Simulation summary

Mo substituting for Nb in NbOI3 (C2) (1 in 6) was studied in HSE (remark: doubtful: it includes the strain energy of another functional's geometry), where its substitution energy E_sub equals 2.2 eV.
Si7Ge3Sn4 (P1, triclinic) was studied in HSE, where its theoretical energy gap between occupied and unoccupied states equals 0.000 eV.
Within HSE, the (100) surface of Fe2B (I4/mcm) (10.0 Å film) (remark: doubtful) is found to have a WF of 3.3 eV. In experiments on Fe2B (I4/mcm), the work function is 3.3 eV.
Within SevenNet-l3i5 (machine-learned potential), Ru4Cr3V (Im-3m, cubic) is found to have a volume of 13 Å³/atom.
PtCo2Fe (P4mm, tetragonal) was studied in PET-OMat-S (machine-learned potential), where its K0 equals 182 GPa.
Within r²SCAN+rVV10, Au replacing Cu in CuNiSrSi (P-6m2, hexagonal) (1 in 8) is found to have a substitution energy E_sub of -0.2 eV.
A neutral Ta vacancy (5-fold site) in TiTa2C2Si (I4mm, tetragonal) (30-atom cell, from the pure elements) was studied in r²SCAN, where its defect formation energy equals 7.6 eV.
A neutral Se vacancy (site 2 of 6) in Zn3Cd2MgSe6 (P3m1, trigonal) (36-atom cell, from the pure elements) was studied in r²SCAN, where its defect formation energy equals 2.6 eV.